Computed values

crystal; space group; case; method; remark; energy of CH4's fragments side by side in r2SCAN [eV]
ThCo2Ge2; I4/mmm; (103) surface; r²SCAN; on (103), nearest to Co; 0.62